At the GW (G₀W₀@PBE) level, Al2BInN4 (P3m1) shows a calculated band gap of 2.15 eV.